Computed values

formula  case  theory  remark  result
amorphous In-Ga-Zn oxide (In:Ga:Zn = 10:1:1)  O atom (bonded to 4 In; 3.93 Å from the defect) at an O vacancy holding one H (charge -1; as H on metal; the missing O was bonded to 4 In; nearest metals In at 1.7 Å, In at 1.9 Å, In at 2.2 Å, In at 3.1 Å and In at 3.7 Å)  r²SCAN  such values missed their lab check; a learned potential made the glass; it may ionize in a larger cell; metals trap two of the electrons, and in HSE06 such forms are almost never as stable as charge +1  oxygen-17 quadrupolar coupling C_Q 1.77 MHz; electric-field-gradient (EFG) asymmetry η 0.52
TiO2 (rutile)  (100) film at -3% biaxial strain, space group Pnnm, the ideal rutile cell's axes, single domain at 0 K and fixed strain  r2SCAN+rVV10 with PBEsol's Born charges and ε∞  this method missed its lab check; undoped rutile TiO2 comes out much too soft  relative permittivity normal to the film between −1 and +1 MV/cm 176; field-induced polarization perpendicular to the film at 1 MV/cm 15.46 μC/cm2; energy stored per unit volume at a through-thickness field of 1 MV/cm 7.33 J/cm³